Simulation summary

aluminum nitride (AlN), +2% uniaxial strain along [0001], other dimensions held
functional: DD-r2SCANH
calculated band gap: 6.43 eV
experimental value: unstrained AlN (2H, P63mc): band gap 6.2 eV (300 K)

BaAlGaSe4 in Ama2, +3% uniaxial strain along [001]
functional: HSE06
calculated band gap: 3.34 eV